Computed values

## Au2C (space group P63/mmc), in the unit cell of Au2B
DFT-PBEsol results
mean NN distance: 2.293 Å
mean C-site bond distance (CN = 6): 2.293 Å